Computed values

* Ti7NbC16O48 in P-1, no. 2: DFT-r2SCAN (remark: the magnetic order is undecided) magnetic moment 0.01 μB per atom
* rutile tin(IV) oxide in P42/mnm, no. 136: rev-vdW-DF2 magnetic moment 0.00 μB per atom
* double perovskite strontium gadolinium tantalate: DFT-r2SCAN (remark: the magnetic order is undecided) magnetic moment 0.70 μB per atom
* SnCd2Ag2Se5 in C2/m, no. 12: r²SCAN+rVV10 magnetic moment 0.00 μB per atom
* PbCu3 in P63/mmc, no. 194: DFT-r2SCAN magnetic moment 0.00 μB per atom
* Sr2MgAs2O8 in P21/c, no. 14: DFT-r2SCAN magnetic moment 0.00 μB per atom
* TaTlSe3 in Pnma, no. 62: r²SCAN+rVV10 magnetic moment 0.00 μB per atom
* Ta2SbO6F in Imma: r²SCAN+rVV10 magnetic moment 0.00 μB per atom
* Sc2Sr2O5 in C2/m, no. 12: r²SCAN+rVV10 magnetic moment 0.00 μB per atom
* Sb2SeS2 in Pnma: r²SCAN+rVV10 magnetic moment 0.00 μB per atom
* Na6O9S2 in Fm-3m, no. 225: r²SCAN+rVV10 magnetic moment 0.00 μB per atom
* LaBa3S4 in P2/c, no. 13: r²SCAN+rVV10 magnetic moment 0.00 μB per atom
* AlFe4Ge in C2/m, no. 12: r²SCAN+rVV10 magnetic moment 1.67 μB per atom
* Ba7CaW8N24 in P1: DFT-HSE06 magnetic moment 0.00 μB per atom
* Sc10Ge3Sb3 in P-62m, no. 189: DFT-r2SCAN magnetic moment 0.00 μB per atom
* UCr2O6 in P-31m, no. 162: r²SCAN+rVV10 magnetic moment 0.00 μB per atom